DFT results

We ran DFT-r2SCAN on monoclinic La4Ni2Ag5 (P2/m) and found that its states at the Fermi level per eV per atom of its element (La 5d) is 1.15, its states at the Fermi level per eV per atom of its element (La 4f) is 0.11, its states at the Fermi level per eV per atom of its element (Ni 3d) is 0.39 and its states at the Fermi level per eV per atom of its element (Ag 4d) is 0.043.
When orthorhombic SrRh2Al8 (Pbam) is calculated with DFT-r2SCAN, the states at the Fermi level per eV per atom of its element (Sr 4d) is 0.15, the states at the Fermi level per eV per atom of its element (Rh 4d) is 0.13 and the states at the Fermi level per eV per atom of its element (Al 3p) is 0.12.
We ran DFT-r2SCAN on Ba2Pt6GeSb (R-3m) and found that its states at the Fermi level per eV per atom of its element (Ba 5d) is 0.27, its states at the Fermi level per eV per atom of its element (Pt 5d) is 0.27, its states at the Fermi level per eV per atom of its element (Ge 4s) is 0.070, its states at the Fermi level per eV per atom of its element (Ge 4p) is 0.42, its states at the Fermi level per eV per atom of its element (Sb 5s) is 0.078 and its states at the Fermi level per eV per atom of its element (Sb 5p) is 0.16.
When BaPtZn2 (R-3m) is calculated with DFT-r2SCAN, the states at the Fermi level per eV per atom of its element (Ba 5d) is 0.84, the states at the Fermi level per eV per atom of its element (Pt 5d) is 0.14 and the states at the Fermi level per eV per atom of its element (Zn 3d) is 0.010.
We ran DFT-r2SCAN on Zr3PtS (Cmcm) and found that its states at the Fermi level per eV per atom of its element (Zr 4d) is 0.96, its states at the Fermi level per eV per atom of its element (Pt 5d) is 0.29 and its states at the Fermi level per eV per atom of its element (S 3p) is 0.058.
When Sr2CaPd2 (P4/mbm) is calculated with DFT-r2SCAN, the states at the Fermi level per eV per atom of its element (Sr 4d) is 0.27, the states at the Fermi level per eV per atom of its element (Ca 3d) is 0.20 and the states at the Fermi level per eV per atom of its element (Pd 4d) is 0.054.
We ran DFT-r2SCAN on Hf3Ti2Al3 (P63/mcm) and found that its states at the Fermi level per eV per atom of its element (Hf 5d) is 1.10, its states at the Fermi level per eV per atom of its element (Ti 3d) is 1.16 and its states at the Fermi level per eV per atom of its element (Al 3p) is 0.30.
We ran DFT-r2SCAN on orthorhombic Sr2Cu5Ga4 (Fmmm) and found that its states at the Fermi level per eV per atom of its element (Sr 4d) is 0.49, its states at the Fermi level per eV per atom of its element (Cu 3d) is 0.089, its states at the Fermi level per eV per atom of its element (Ga 4s) is 0.047 and its states at the Fermi level per eV per atom of its element (Ga 4p) is 0.49.
When tetragonal Al2PuAmO6 (I-42m) is calculated with r2SCAN+U, the states at the Fermi level per eV per atom of its element (Al 3p) is 0.00, the states at the Fermi level per eV per atom of its element (Pu 6d) is 0.011, the states at the Fermi level per eV per atom of its element (Pu 5f) is 0.39, the states at the Fermi level per eV per atom of its element (Am 6d) is 0.022, the states at the Fermi level per eV per atom of its element (Am 5f) is 1.19 and the states at the Fermi level per eV per atom of its element (O 2p) is 0.028.
We ran DFT-r2SCAN on monoclinic UFeAs (C2/m) and found that its states at the Fermi level per eV per atom of its element (U 6d) is 0.042, its states at the Fermi level per eV per atom of its element (U 5f) is 0.13, its states at the Fermi level per eV per atom of its element (Fe 3d) is 0.024, its states at the Fermi level per eV per atom of its element (As 4s) is 0.00 and its states at the Fermi level per eV per atom of its element (As 4p) is 0.015.
When tetragonal Ta2NbGa (P4/mmm) is calculated with DFT-r2SCAN, the states at the Fermi level per eV per atom of its element (Ta 5d) is 0.55, the states at the Fermi level per eV per atom of its element (Nb 4d) is 0.32, the states at the Fermi level per eV per atom of its element (Ga 4s) is 0.003 and the states at the Fermi level per eV per atom of its element (Ga 4p) is 0.052.
When monoclinic Mo2FeNi6 (C2/m) is calculated with DFT-r2SCAN, the states at the Fermi level per eV per atom of its element (Mo 4d) is 1.34, the states at the Fermi level per eV per atom of its element (Fe 3d) is 0.66 and the states at the Fermi level per eV per atom of its element (Ni 3d) is 0.90.
We ran DFT-r2SCAN on tetragonal La2Cu3AgSn4 (P-4m2) and found that its states at the Fermi level per eV per atom of its element (La 5d) is 0.51, its states at the Fermi level per eV per atom of its element (La 4f) is 0.099, its states at the Fermi level per eV per atom of its element (Cu 3d) is 0.11, its states at the Fermi level per eV per atom of its element (Ag 4d) is 0.075, its states at the Fermi level per eV per atom of its element (Sn 5s) is 0.039 and its states at the Fermi level per eV per atom of its element (Sn 5p) is 0.37.
We ran DFT-r2SCAN on monoclinic CaRh3 (C2/m) and found that its states at the Fermi level per eV per atom of its element (Ca 3d) is 0.15 and its states at the Fermi level per eV per atom of its element (Rh 4d) is 1.29.
When tetragonal SrRh2Ga2 (P4/nmm) is calculated with DFT-r2SCAN, the states at the Fermi level per eV per atom of its element (Sr 4d) is 0.23, the states at the Fermi level per eV per atom of its element (Rh 4d) is 0.35, the states at the Fermi level per eV per atom of its element (Ga 4s) is 0.055 and the states at the Fermi level per eV per atom of its element (Ga 4p) is 0.36.
When YPd2P2 (P4/nmm) is calculated with DFT-r2SCAN, the states at the Fermi level per eV per atom of its element (Y 4d) is 0.30, the states at the Fermi level per eV per atom of its element (Pd 4d) is 0.22 and the states at the Fermi level per eV per atom of its element (P 3p) is 0.27.
We ran DFT-r2SCAN on tetragonal TiMn12 (P-4m2) and found that its states at the Fermi level per eV per atom of its element (Ti 3d) is 0.78 and its states at the Fermi level per eV per atom of its element (Mn 3d) is 0.32.
When orthorhombic Ba2Pd (Pnma) is calculated with DFT-r2SCAN, the states at the Fermi level per eV per atom of its element (Ba 5d) is 0.86 and the states at the Fermi level per eV per atom of its element (Pd 4d) is 0.10.
We ran r2SCAN+rVV10 on 3R-Nb2CS2 and found that its states at the Fermi level per eV per atom of its element (Nb 4d) is 0.42, its states at the Fermi level per eV per atom of its element (C 2p) is 0.14 and its states at the Fermi level per eV per atom of its element (S 3p) is 0.28.
When tetragonal Y2ZrGa9 (P4/mmm) is calculated with DFT-r2SCAN, the states at the Fermi level per eV per atom of its element (Y 4d) is 0.36, the states at the Fermi level per eV per atom of its element (Zr 4d) is 0.56, the states at the Fermi level per eV per atom of its element (Ga 4s) is 0.079 and the states at the Fermi level per eV per atom of its element (Ga 4p) is 0.21.
When hexagonal PuI2 (P63mc) is calculated with r2SCAN+rVV10, the states at the Fermi level per eV per atom of its element (Pu 6d) is 0.076, the states at the Fermi level per eV per atom of its element (Pu 5f) is 1.67 and the states at the Fermi level per eV per atom of its element (I 5p) is 0.056.
We ran DFT-r2SCAN on tetragonal Ti2Co2IrPtZn2 (P-4m2) and found that its states at the Fermi level per eV per atom of its element (Ti 3d) is 0.48, its states at the Fermi level per eV per atom of its element (Co 3d) is 0.25, its states at the Fermi level per eV per atom of its element (Ir 5d) is 0.27, its states at the Fermi level per eV per atom of its element (Pt 5d) is 0.11 and its states at the Fermi level per eV per atom of its element (Zn 3d) is 0.010.
We ran DFT-r2SCAN on orthorhombic V3W2Mo (Cmmm) and found that its states at the Fermi level per eV per atom of its element (V 3d) is 1.10, its states at the Fermi level per eV per atom of its element (W 5d) is 0.41 and its states at the Fermi level per eV per atom of its element (Mo 4d) is 0.40.
When tetragonal La2RuRhB2N2 (P-4m2) is calculated with DFT-r2SCAN, the states at the Fermi level per eV per atom of its element (La 5d) is 0.24, the states at the Fermi level per eV per atom of its element (La 4f) is 0.031, the states at the Fermi level per eV per atom of its element (Ru 4d) is 0.67, the states at the Fermi level per eV per atom of its element (Rh 4d) is 0.50, the states at the Fermi level per eV per atom of its element (B 2p) is 0.17 and the states at the Fermi level per eV per atom of its element (N 2p) is 0.050.
We ran DFT-r2SCAN on orthorhombic TiV2Mo2 (Cmcm) and found that its states at the Fermi level per eV per atom of its element (Ti 3d) is 0.83, its states at the Fermi level per eV per atom of its element (V 3d) is 1.07 and its states at the Fermi level per eV per atom of its element (Mo 4d) is 0.62.
When hexagonal Nb3Te4 (P63/m) is calculated with r2SCAN+rVV10, the states at the Fermi level per eV per atom of its element (Nb 4d) is 0.80, the states at the Fermi level per eV per atom of its element (Te 5s) is 0.006 and the states at the Fermi level per eV per atom of its element (Te 5p) is 0.21.
When tetragonal Sr2Ni3ZnGe4 (P-4m2) is calculated with DFT-r2SCAN, the states at the Fermi level per eV per atom of its element (Sr 4d) is 0.37, the states at the Fermi level per eV per atom of its element (Ni 3d) is 0.55, the states at the Fermi level per eV per atom of its element (Zn 3d) is 0.017, the states at the Fermi level per eV per atom of its element (Ge 4s) is 0.030 and the states at the Fermi level per eV per atom of its element (Ge 4p) is 0.42.
When YSc5In6 (Immm) is calculated with DFT-r2SCAN, the states at the Fermi level per eV per atom of its element (Y 4d) is 0.73, the states at the Fermi level per eV per atom of its element (Sc 3d) is 0.85, the states at the Fermi level per eV per atom of its element (In 5s) is 0.020 and the states at the Fermi level per eV per atom of its element (In 5p) is 0.20.
We ran DFT-r2SCAN on Rh2CuBi (Fm-3m) and found that its states at the Fermi level per eV per atom of its element (Rh 4d) is 1.02, its states at the Fermi level per eV per atom of its element (Cu 3d) is 0.12, its states at the Fermi level per eV per atom of its element (Bi 6s) is 0.14 and its states at the Fermi level per eV per atom of its element (Bi 6p) is 0.43.
We ran DFT-r2SCAN on Zr2Fe2Ga (P4/mbm) and found that its states at the Fermi level per eV per atom of its element (Zr 4d) is 0.88, its states at the Fermi level per eV per atom of its element (Fe 3d) is 0.77, its states at the Fermi level per eV per atom of its element (Ga 4s) is 0.020 and its states at the Fermi level per eV per atom of its element (Ga 4p) is 0.39.
When hexagonal Y3PdPt2In3 (P-62m) is calculated with DFT-r2SCAN, the states at the Fermi level per eV per atom of its element (Y 4d) is 0.97, the states at the Fermi level per eV per atom of its element (Pd 4d) is 0.19, the states at the Fermi level per eV per atom of its element (Pt 5d) is 0.20, the states at the Fermi level per eV per atom of its element (In 5s) is 0.025 and the states at the Fermi level per eV per atom of its element (In 5p) is 0.72.
When orthorhombic NbGa (Cmcm) is calculated with DFT-r2SCAN, the states at the Fermi level per eV per atom of its element (Nb 4d) is 0.43, the states at the Fermi level per eV per atom of its element (Ga 4s) is 0.003 and the states at the Fermi level per eV per atom of its element (Ga 4p) is 0.034.